* the aqueous cleavage of the Si-N bond of Si(OH)2-NH in the ring Si(OH)2NH(SiH2NH)3 (a cluster model of silicon nitride) by OH⁻, 3 further explicit waters, etchant at 1 mol/L, associative path: B3LYP-D4/C-PCM (remark: this method missed its lab check; ωB97M-V's Si-N barriers are far below those from measured etch rates) free energy rise between the two structures that determine the ωB97M-V barrier (25 °C) 84.2 kJ/mol
* H$_{3}$O⁺-assisted cleavage of the Si–N bond of Si(NH$_{2}$)$_{2}$F-NH$_{2}$ (a Si3N4 model cluster) by HF in water, 3 further explicit waters, etchant at 1 mol/L, its parts already together, associative path: B3LYP-D4/C-PCM (remark: this method missed its lab check; a lower path may exist; ωB97M-V's Si-N barriers are far below those from measured etch rates) free energy rise between the two structures that determine the ωB97M-V barrier (25 °C) 55.0 kJ/mol
* aqueous cleavage of the Si-C bond of Si(OH)3-CH2OH (a cluster model of a low-k film, as made or after a plasma) by water, 3 further explicit waters, in pure water, associative path: B3LYP-D4/C-PCM (remark: this method missed its lab check) free energy rise between the two structures that determine the ωB97M-V barrier (25 °C) 180.7 kJ/mol
* hydrolysis of the Si-Si bond in SiHF$_{2}$-SiH$_{3}$ (a cluster model of silicon) in aqueous solution, 3 further explicit waters, in pure water, associative path: B3LYP-D4/C-PCM (remark: this method missed its lab check) free energy rise between the two structures that determine the ωB97M-V barrier (25 °C) 98.7 kJ/mol
* Si–O bond cleavage in SiF$_{3}$-OB(OH)$_{3}$⁻ (borosilicate glass cluster model) by H$_{3}$PO$_{4}$ in aqueous solution, 3 further explicit waters, etchant at 1 mol/L, associative path: B3LYP-D4/C-PCM (remark: this method missed its lab check) free energy rise between the two structures that determine the ωB97M-V barrier (25 °C) 19.3 kJ/mol
* Ge-H oxidation of GeH$_{3}$-H by HO$_{2}$⁻(aq), 3 further explicit waters, etchant at 1 mol/L, one-step oxidation: B3LYP-D4/C-PCM (remark: this method missed its lab check; ωB97M-V's barriers for Ge and SiGe are far above those from measured etch rates) free energy rise between the two structures that determine the ωB97M-V barrier (25 °C) 110.5 kJ/mol
* the aqueous cleavage of the Si-N bond of Si(OH)3-NHSi(OH)3 (a cluster model of silicon nitride) by HF with H3O⁺, 3 further explicit waters, etchant at 1 mol/L, its parts already together, associative path: B3LYP-D4/C-PCM (remark: this method missed its lab check; ωB97M-V's Si-N barriers are far below those from measured etch rates) free energy rise between the two structures that determine the ωB97M-V barrier (25 °C) 16.3 kJ/mol
* aqueous cleavage of the Si-O bond of SiH-O at a corner of the cage Si4O6, whose other corners bear H (a cluster model of hydrogen silsesquioxane) by HF2⁻, 3 further explicit waters, etchant at 1 mol/L, associative path: B3LYP-D4/C-PCM (remark: this method missed its lab check; rough, as its top isn't a saddle) free energy rise between the two structures that determine the ωB97M-V barrier (25 °C) 25.8 kJ/mol
* Si–H bond cleavage by water, assisted by aqueous NH$_{3}$, in SiH(SiH$_{3}$)$_{2}$-H (a cluster model of Si), 3 further explicit waters, etchant at 1 mol/L, associative path: B3LYP-D4/C-PCM (remark: this method missed its lab check) free energy rise between the two structures that determine the ωB97M-V barrier (25 °C) 100.9 kJ/mol
* the aqueous cleavage of the Zr-O bond of Zr(OH)2F-OZr(OH)3 (a cluster model of ZrO2) by OH⁻, 3 further explicit waters, etchant at 1 mol/L, hydrolysis: B3LYP-D4/C-PCM (remark: this method missed its lab check; the metal has fewer neighbors than in many solids, so may react far more easily than its film; the metal may hold too few waters; ωB97M-V's barriers on metals are below measured ones; forms with a further bridge, which can be much lower, were left out) free energy rise between the two structures that determine the ωB97M-V barrier (25 °C) 53.8 kJ/mol
* neutral Si–O bond hydrolysis in SiF$_{3}$–OSi(OH)$_{3}$ (SiO$_{2}$ cluster model) in water, 3 further explicit waters, in pure water, associative path: B3LYP-D4/C-PCM (remark: this method missed its lab check) free energy rise between the two structures that determine the ωB97M-V barrier (25 °C) 20.6 kJ/mol
* the aqueous cleavage of the Si-N bond of Si(NH2)2F-NH2 (a cluster model of silicon nitride) by H3PO4, 3 further explicit waters, etchant at 1 mol/L, associative path: B3LYP-D4/C-PCM (remark: this method missed its lab check; ωB97M-V's Si-N barriers are far below those from measured etch rates) free energy rise between the two structures that determine the ωB97M-V barrier (25 °C) 44.3 kJ/mol
* neutral Ge–O bond hydrolysis in Ge(OH)F$_{2}$–OGe(OH)$_{3}$ (GeO$_{2}$ cluster model) in water, 3 further explicit waters, in pure water, associative path: B3LYP-D4/C-PCM (remark: this method missed its lab check) free energy rise between the two structures that determine the ωB97M-V barrier (25 °C) 23.1 kJ/mol
* Si(OSiH$_{3}$)$_{2}$(NH$_{2}$)-NHSiH$_{3}$ + HF$_{2}$⁻ reaction in water (Si–N cleavage, silicon oxynitride cluster model), 3 further explicit waters, etchant at 1 mol/L, associative path: B3LYP-D4/C-PCM (remark: this method missed its lab check; probably overstates the barrier, as another protonated group would leave first; ωB97M-V's Si-N barriers are far below those from measured etch rates) free energy rise between the two structures that determine the ωB97M-V barrier (25 °C) 40.5 kJ/mol
* the aqueous cleavage of the As-O bond of As(OH)2-OAs(OH)2 (a cluster model of the native oxide of a III-V compound of As) by HF2⁻, 3 further explicit waters, etchant at 1 mol/L, direct path with no adduct: B3LYP-D4/C-PCM (remark: this method missed its lab check) free energy rise between the two structures that determine the ωB97M-V barrier (25 °C) 51.5 kJ/mol
* H$_{2}$PO$_{4}$⁻ attack on a Si(OH)$_{3}$-OSiH$_{3}$ cluster representing SiO$_{2}$ with Si–O bond rupture in aqueous medium, 3 further explicit waters, etchant at 1 mol/L, associative path: B3LYP-D4/C-PCM (remark: this method missed its lab check) free energy rise between the two structures that determine the ωB97M-V barrier (25 °C) 63.3 kJ/mol
* neutral Si–Ge bond hydrolysis in SiH$_{2}$(GeH$_{3}$)–GeH$_{3}$ (SiGe cluster model) in water, 3 further explicit waters, in pure water, associative path: B3LYP-D4/C-PCM (remark: this method missed its lab check; ωB97M-V's barriers for Ge and SiGe are far above those from measured etch rates) free energy rise between the two structures that determine the ωB97M-V barrier (25 °C) 128.4 kJ/mol
* aqueous-phase scission of the hafnium–oxygen bond in Hf(OH)$_{3}$-OHf(OH)$_{3}$ (a molecular model for HfO$_{2}$) by HCl, 3 further explicit waters, etchant at 1 mol/L, its parts already together, a path on which the metal first binds the new group: B3LYP-D4/C-PCM (remark: this method missed its lab check; the metal has fewer neighbors than in many solids, so may react far more easily than its film; the metal may hold too few waters; ωB97M-V's barriers on metals are below measured ones; forms with a further bridge, which can be much lower, were left out) free energy rise between the two structures that determine the ωB97M-V barrier (25 °C) 47.4 kJ/mol
* Si-Si bond cleavage in Si(SiH$_{3}$)$_{2}$(OH)-SiH$_{3}$ (a cluster model of silicon) by HF in aqueous solution, 2 further explicit waters, etchant at 1 mol/L, associative path: B3LYP-D4/C-PCM (remark: this method missed its lab check) free energy rise between the two structures that determine the ωB97M-V barrier (25 °C) 124.1 kJ/mol
* Si–Si bond rupture in aqueous medium with OH⁻ as the etching species (silicon represented by the cluster SiHF$_{2}$–SiH$_{3}$), 3 further explicit waters, etchant at 1 mol/L, associative path: B3LYP-D4/C-PCM (remark: this method missed its lab check) free energy rise between the two structures that determine the ωB97M-V barrier (25 °C) 58.1 kJ/mol
* aqueous oxidation of the Si-C bond of Si(OH)3-CH2SiH3 (a cluster model of SiC or SiCO) by HO2⁻, 3 further explicit waters, etchant at 1 mol/L, multistep oxidation: B3LYP-D4/C-PCM (remark: this method missed its lab check) free energy rise between the two structures that determine the ωB97M-V barrier (25 °C) 116.5 kJ/mol
* the aqueous cleavage of the Si-O bond of Si(NHSiH3)2(OH)-OSiH3 (a cluster model of silicon oxynitride) by HF2⁻, 3 further explicit waters, etchant at 1 mol/L, associative path: B3LYP-D4/C-PCM (remark: this method missed its lab check) free energy rise between the two structures that determine the ωB97M-V barrier (25 °C) 69.9 kJ/mol
* HF$_{2}$⁻ attack on a SiH$_{3}$-SnH$_{3}$ cluster representing SiGeSn with Si–Sn bond rupture in aqueous medium, 3 further explicit waters, etchant at 1 mol/L, associative path: B3LYP-D4/C-PCM (remark: this method missed its lab check) free energy rise between the two structures that determine the ωB97M-V barrier (25 °C) 65.4 kJ/mol
* the aqueous oxidation of the Ge-H bond of Ge(SiH3)3-H (a cluster model of SiGe) by HO2⁻, 3 further explicit waters, etchant at 1 mol/L, one-step oxidation: B3LYP-D4/C-PCM (remark: this method missed its lab check; ωB97M-V's barriers for Ge and SiGe are far above those from measured etch rates) free energy rise between the two structures that determine the ωB97M-V barrier (25 °C) 96.8 kJ/mol